With harmonic transition-state theory on r2SCAN+rVV10//rev-vdW-DF2, we obtain for (CH3)2NNH2* dissociation to CH3N(CH2)NH2* + H* on (CH3)3CN/Mo(110) with 2.9 (CH3)3CN species/nm² (supercell area of 1.75 nm²) (remark: the same calculation in rev-vdW-DF2 missed its lab check on clean surfaces' barriers; any barrier to entering the layer is left out; may be too fast, as any rise to the separated fragments isn't counted) a log10 of the reaction probability per collision from the gas (300 °C, if the layer doesn't block it) of -2.7.